- a-InGaZnO<sub>4</sub> (cooling rate 270 K/ps), Ga atom (bonded to 5 O at 1.86 to 2.08 Å), defect-free, melt-quenched sample 1: r2SCAN with semicore states (remark: such values missed their lab check; a learned potential made the glass) ⁷¹Ga quadrupolar coupling constant C_Q 18.2 MHz
- Si, iridium at a substitutional site, charge state +1, free-carrier scattering neglected: HSE06 (partly with r2SCAN force constants) + T-matrix and Boltzmann transport (remark: the same calculation in r2SCAN missed its lab check on dopants that give free carriers; from a small supercell, whose images affect the defect strongly) threshold defect concentration (10% decrease in lattice thermal conductivity κ<sub>lat</sub>, 300 K) 1.5e+18 per cm³, threshold defect concentration (50% decrease in lattice thermal conductivity κ<sub>lat</sub>, 300 K) 4.1e+19 per cm³
- bare Mo(110) surface, reaction Si(OH)(OtBu)3 → Si(OH)(OtBu)2* + OtBu* (Si(OH)(OtBu)3 = tris(tert-butoxy)(hydroxy)silane), A = 1.12 nm² per cell: RPBE//r2SCAN+rVV10 (remark: r2SCAN+rVV10 missed its lab check on barriers; crowded by its periodic images) E<sub>TS</sub> relative to the separated reactants 1.66 eV
- Ta<sub>2</sub>N (P-31m), gold diffusing by the vacancy mechanism, occupying the Ta lattice site, associated with a missing Ta atom: RPBE on r2SCAN geometries (remark: the same calculation in r2SCAN missed its lab check) E<sub>a</sub> for diffusion at constant c<sub>v</sub> 3.23 eV
- amorphous HfO<sub>2</sub> with 6.7 OH/nm², tetrakis(tert-butoxo)hafnium adsorbed on a full inhibitor layer of bis(dimethylamino)dimethylsilane (bound by SiMe2(NMe2)2 + H* → SiC4H12N* + C2H7N; 1.7 per nm²), less one molecule per cell,, A = 1.19 nm² per cell: rev-vdW-DF2//r2SCAN+rVV10 (remark: not checked against measurements; crowded by its periodic images; one patch of a glass that a learned potential made) molecular ΔE<sub>ads</sub> (negative for binding) -1.16 eV
- isolated neutral Na–Ge diatomic system, lowest-energy state found, zero impact parameter, as a function of c.m. collision energy: scalar-relativistic r2SCAN (remark: not checked against measurements) minimum interatomic separation R<sub>min</sub> in a collision at 1000 eV 0.4434 angstrom, minimum interatomic separation R<sub>min</sub> in a collision at 3000 eV 0.2922 angstrom
- zinc-blende SiC (3C, F-43m) with 6.25% B substitution on the C sublattice (3.0×10²¹ dopants/cm³), periodic neutral impurities, r2SCAN lattice of the undoped host, spin-orbit coupling neglected: TASK on r2SCAN geometries (remark: the same calculation in HSE06 missed its lab check) calculated ΔE<sub>g</sub> on doping (host-like band edges) -0.357 eV
- diamond (C), silicon at a substitutional site, zero net charge: PBEsol (partly with r2SCAN force constants) + T-matrix and Boltzmann transport (remark: the same calculation in r2SCAN missed its lab check) threshold defect concentration (10% decrease in lattice thermal conductivity κ<sub>lat</sub>, 300 K) 2.7e+18 per cm³, threshold defect concentration (50% decrease in lattice thermal conductivity κ<sub>lat</sub>, 300 K) 5e+19 per cm³
- the gas-phase reaction P(iBu)3 → P(iBu)2 + iBu: a collision-limit estimate on ωB97M(2)//PBE0-D3(BJ) (remark: not checked against measurements) maximum possible log10 k∞ at 200 °C, k∞ in s⁻¹ -12.4, maximum possible log10 k∞ at 300 °C, k∞ in s⁻¹ -6.4, maximum possible log10 k∞ at 400 °C, k∞ in s⁻¹ -2.3
- bare W(110) surface, reaction MoCl5 → MoCl4* + Cl* at a full inhibitor layer of trichloro(propyl)silane (bound by Si(nPr)Cl3 → SiC3H7* + 3 Cl*; 1.3 per nm²), less one molecule per cell,, A = 1.48 nm² per cell: rev-vdW-DF2//r2SCAN+rVV10 (remark: not checked against measurements; other bonds change too; the inhibitors move aside, over an unknown barrier) energy of the adsorbed products relative to the separated reactants -6.75 eV
- Si<sub>44</sub>N<sub>62</sub>H<sub>26</sub> supercell representing amorphous SiN:H with 20 at% H, one Ar atom, at the minimum-energy site of one simulation cell, centre 3.26 Å from the closest atom of the guest-free glass, closest contact Ar···H = 3.26 Å: PBE0-D3(BJ) on r2SCAN+rVV10 geometries (remark: not checked against measurements; the glass is a bond-switching model) gas insertion energy E<sub>ins</sub> (w.r.t. the free gas, negative for binding) -0.30 eV
- gas-phase dissociation GeMeF3⁻ → GeMeF2 + F⁻: ωB97M-V//ωB97X-D3(BJ) (remark: not checked against measurements) dissociation energy at 0 K 2.59 eV
- one Sn atom on free-standing monolayer 1H-MoTe2 with two Te vacancies, one in each face and as close as they can be, where it lands: r2SCAN+rVV10 Q<sub>B</sub>(Sn) 0.25 e, Hirshfeld moment on Sn 0.27 μB, M<sub>tot</sub> 2 μB, nearest-neighbour Sn–Mo distance 2.91 angstrom
- CH<sub>3</sub>C(CH)CH adsorbed on the Al/Rh-terminated RhAl(110) surface: RPBE//rev-vdW-DF2 (remark: the same calculation in rev-vdW-DF2 missed its lab check) formation energy (reference species: CH<sub>4</sub>(g), H<sub>2</sub>(g)) 5.49 eV
- polar orthorhombic HfO<sub>2</sub> with both Si substitution (3.12% of cation sites) and uncompensated O-site vacancies (1.56% of O sites), at zero stress, single quasirandom Hf<sub>31</sub>SiO<sub>63</sub> supercell without domain walls, tensor axes: 1 long axis, 3 along P (P = 0 in fluorite): DFT-LDA (remark: not checked against measurements) 33 component of the piezoelectric stress tensor e -1.59 C m⁻², 31 component of the piezoelectric stress tensor e -1.23 C m⁻², 32 component of the piezoelectric stress tensor e -1.25 C m⁻², 15 component of the piezoelectric stress tensor e -0.19 C m⁻², 24 component of the piezoelectric stress tensor e 0.79 C m⁻²
- adsorbed Cu cluster of size n = 3 on Ta(110), lowest-lying isomer found, unreacted with the support: r2SCAN+rVV10 (remark: this method missed its lab check) E<sub>b</sub> = [n E<sub>adatom</sub>/slab − E<sub>cluster</sub>/slab − (n − 1) E<sub>slab</sub>]/n 0.09 eV, energy cost of splitting off one atom as an isolated adatom 0.16 eV, E<sub>form</sub> per atom (vs. bulk metal) -0.04 eV, mean adsorption energy per atom relative to free atoms (positive = exothermic) 4.18 eV
- TaP (I41md), free-standing 0.43 nm thick (112) film, 4 atomic layers, unlike faces with the top one Ta-terminated, 300 K, current along [1-10]: PBEsol + non-self-consistent spin-orbit coupling on rescaled r2SCAN geometries (remark: not checked against measurements; very sensitive to the Fermi level) ballistic conductance divided by width (G<sub>b</sub>/W) 0.372 G₀/nm, ballistic conductance per unit area 0.0668 ×10¹⁵ S/m², ballistic conductance per area normalized to the bulk value 1.75, electrical conductivity normalized to the bulk value for the same constant relaxation time 0.963
- the gas-phase ligand exchange NbBr5 + AlH3 → NbHBr4 + AlH2Br: transition-state theory with Eckart tunneling on PW6B95-D3(BJ)//ωB97X-D3(BJ) (remark: not checked against measurements; in ωB97M-V at 300 °C it's limited by collisions, so only an upper bound; overstated, as the saddle lies below the reactants) log10 k at 100 °C (high-pressure limit, k in cm³ molecule⁻¹ s⁻¹) -9.4, log10 k at 200 °C (high-pressure limit, k in cm³ molecule⁻¹ s⁻¹) -9.3, log10 k at 300 °C (high-pressure limit, k in cm³ molecule⁻¹ s⁻¹) -9.3, log10 k at 400 °C (high-pressure limit, k in cm³ molecule⁻¹ s⁻¹) -9.3
- amorphous oxide with a metal composition of In:Ga:Zn = 2:3:1, O atom (bonded to 3 In at 2.08 to 2.14 Å), defect-free, melt-quenched sample 1: HSE06 on r2SCAN geometries (remark: such values missed their lab check; a learned potential made the glass) electric quadrupole coupling constant C_Q of the O-17 nucleus 3.42 MHz
- surface reaction OSiO_ads → SiO_ads + O_ads on single-crystal Rh(211): RPBE//rev-vdW-DF2 (remark: not checked against measurements) Δ<sub>r</sub>E for separately adsorbed species 0.18 eV
- atomic Ti adlayer on N/Ti-terminated TiN(100), in-plane cell area 1.07 nm²: r2SCAN+rVV10//rev-vdW-DF2 (remark: not checked against measurements; lies above a mixture of thinner and denser layers in rev-vdW-DF2) mean formation energy per adsorbate under Ti-rich conditions (μ_Ti of the bulk solid) at 3.7 nm⁻² 0.93 eV, mean formation energy per adsorbate under Ti-rich conditions (μ_Ti of the bulk solid) at 5.6 nm⁻² 0.72 eV
- dissociation of adsorbed SiCl<sub>2</sub>OH into SiClOH* and Cl* on Si-terminated t-MoSi<sub>2</sub>(112) (tetragonal): RPBE//rev-vdW-DF2 (remark: not checked against measurements) Δ<sub>r</sub>E for separately adsorbed species -0.43 eV
- clean (0001) surface of β-Si<sub>3</sub>N<sub>4</sub>, N atom (bonded to 2 C and Hf, and to Si of the surface; one of 3 alike) of intact adsorbed Hf(NMe2)4, 0.67 nm⁻² coverage: r2SCAN ΔSCF on r2SCAN+rVV10 geometries (remark: its lab check passed, but had no case like this; the surface is metastable, as it has a lower form; partly dissociated, with a bond stretched by over 18%) N 1s binding energy (referenced to the vacuum level of the adsorbate-free surface, calibrated to one measured line) 404.65 eV, XPS chemical shift of N 1s from the substrate component 2.01 eV, N 1s initial-state shift vs. the substrate line 1.81 eV, final-state contribution to the N 1s core-level shift relative to the substrate peak 0.20 eV
- Laves phase RbBi<sub>2</sub>, at the r2SCAN equilibrium geometry: PBEsol + Boltzmann transport with a constant mean free path (remark: the same calculation in r2SCAN missed its lab check; without dispersion, so weakly bound layers or chains may lie too far apart) normal Hall coefficient at 295 K (low field, negative for n-type conduction) -0.614 ×10⁻¹⁰ m³/C
- polar orthorhombic (Pca21) Hf0.5Zr0.5O2 with Ti on 12.5% of the cation sites, (001) film at 0% biaxial strain, one quasi-random Hf14Zr14Ti4O64 cell, single domain, axis 1 the long one and 3 along the polarization as counted from fluorite: DFT (PBEsol) (remark: not checked against measurements) 33 component of the piezoelectric stress tensor e -2.07 C m⁻², 31 component of the piezoelectric stress tensor e -3.23 C m⁻², 32 component of the piezoelectric stress tensor e -2.40 C m⁻², 15 component of the piezoelectric stress tensor e -0.53 C m⁻², 24 component of the piezoelectric stress tensor e 0.75 C m⁻²
- gas-phase reaction As(vinyl)3 → AsH(vinyl)2 + C2H2: ωB97M(2)//PBE0-D3(BJ) (remark: not checked against measurements) enthalpy of activation at 298 K (one step) 345.6 kJ mol⁻¹
- vapor-phase oxidative addition (OA) step IrCl(CO)<sub>3</sub> + NH<sub>3</sub> → IrH(NH<sub>2</sub>)Cl(CO)<sub>3</sub>: transition-state theory with Eckart tunneling on CCSD(T)//ωB97X-D3(BJ) (remark: the same calculation in ωB97M-V missed its lab check on rates; may be far slower at low pressure; its basis overbinds saddles with such heavy atoms, so the barrier is probably too low) log10 k at 100 °C (high-pressure limit, k in cm³ molecule⁻¹ s⁻¹) -36.6, log10 k at 200 °C (high-pressure limit, k in cm³ molecule⁻¹ s⁻¹) -31.8, log10 k at 300 °C (high-pressure limit, k in cm³ molecule⁻¹ s⁻¹) -28.6, log10 k at 400 °C (high-pressure limit, k in cm³ molecule⁻¹ s⁻¹) -26.3
- V (single atom) / free-standing pristine 1L 1T-SnS<sub>2</sub>: HSE06+rVV10 on r2SCAN+rVV10 geometries (remark: the same calculation in r2SCAN+rVV10 missed its lab check) binding energy at the most stable site, relative to the free atom (positive = bound) 6.09 eV, transition-state energy relative to the isolated atom, for passage through the sheet -1.59 eV
- process YCl<sub>3</sub>(PH<sub>3</sub>)(g) + e⁻ → YCl<sub>2</sub>(PH<sub>3</sub>)(g) + Cl⁺(g) + 2e⁻: r2SCAN-D4//ωB97X-D3(BJ) (remark: not checked against measurements) thermochemical threshold at 0 K 18.62 eV
- bare C54-TiSi2(001), Si atom (in Cl2HSi; bonded to H and 2 Cl, and to Si of the surface) of reacted SiHCl3 (split into Cl2HSi (on Si and Ti) and Cl (on Ti)), coverage 0.64 per nm²: RPBE ΔSCF on r2SCAN+rVV10 geometries (remark: not checked against measurements; the thin slab distorts; the surface is metastable, as it has a lower form; other products may be lower) ΔBE(Si 2p3/2) vs. Si bonded to H and 3 Cl in SiHCl<sub>3</sub>(g) (adsorbate-free surface work function added) -4.08 eV
- antipolar orthorhombic (Pbca) HfO<sub>2</sub> co-doped with 3.12 cat.% La and 3.12 cat.% Ta, zero external stress, random alloy modelled by one Hf<sub>30</sub>LaTaO<sub>64</sub> SQS: r2SCAN meta-GGA (remark: not checked against measurements) total energy difference with respect to the polar Pca2_1 polymorph -15.9 meV per formula unit
- the reaction SiF3CH3* → SiF2CH3* + F* on Si-terminated NbSi2(10-12): optB88-vdW//rev-vdW-DF2 (remark: the same calculation in rev-vdW-DF2 missed its lab check) forward activation barrier from the adsorbed reactant 0.85 eV, E<sub>a</sub>,app (from the gas-phase reactant) 0.45 eV